r2SCAN-D4//ωB97X-D3(BJ) predicts that gaseous WO(NH2)2 (name: diamidooxotungsten) (remark: not checked against measurements) has a vertical ionization energy of 6.88 eV, an adiabatic ionization energy of 6.85 eV, an adiabatic electron affinity of 0.48 eV and an anion vertical detachment energy of 1.09 eV.

PBE0-D3(BJ)//ωB97X-D3(BJ) predicts that gaseous GaBr3(C2H4) (name: tribromo(ethylene)gallium) (remark: not checked against measurements) has a vertical ionization energy of 9.88 eV, an adiabatic ionization energy of 9.44 eV, a vertical electron affinity of 0.40 eV, an adiabatic electron affinity of 2.22 eV and an anion vertical detachment energy of 3.44 eV.

ωB97M-V//ωB97X-D3(BJ) predicts that gaseous ZnCl2(PMe3) (name: dichloro(trimethylphosphine)zinc) (remark: not checked against measurements) has a vertical ionization energy of 9.46 eV, an adiabatic ionization energy (the cation is in loosely held pieces) of 8.51 eV, an adiabatic electron affinity of 0.41 eV and an anion vertical detachment energy of 1.59 eV.

B2GP-PLYP-D3(BJ)//ωB97X-D3(BJ) gives gaseous TiMe4 (name: tetramethyltitanium) (remark: not checked against measurements; an electronic state is unsure) a vertical ionization energy of 9.46 eV.

ωB97M-V//ωB97X-D3(BJ) gives gaseous HfCp2(OH)2 (name: bis(cyclopentadienyl)dihydroxohafnium) (remark: not checked against measurements) a vertical ionization energy of 8.44 eV and an adiabatic ionization energy of 7.78 eV.

CCSD(T)//ωB97X-D3(BJ) gives gaseous SnHCl2 (name: dichlorohydridotin) (remark: not checked against measurements) a vertical ionization energy of 9.17 eV, an adiabatic ionization energy of 8.21 eV, a vertical electron affinity of 2.59 eV, an adiabatic electron affinity of 3.28 eV and an anion vertical detachment energy of 3.76 eV.

PBE0-D3(BJ)//ωB97X-D3(BJ) predicts that gaseous GeMeCl2 (name: dichloro(methyl)germanium) (remark: not checked against measurements) has a vertical ionization energy of 8.76 eV, an adiabatic ionization energy of 7.68 eV, a vertical electron affinity of 1.91 eV, an adiabatic electron affinity of 2.77 eV and an anion vertical detachment energy of 3.35 eV.

r2SCAN-D4//ωB97X-D3(BJ) gives gaseous GaBr3(NCMe) (name: (acetonitrile)tribromogallium) (remark: not checked against measurements) a vertical ionization energy of 9.10 eV, an adiabatic ionization energy of 8.95 eV, an adiabatic electron affinity (the anion is in loosely held pieces) of 1.76 eV and an anion vertical detachment energy (the anion is in loosely held pieces) of 3.69 eV.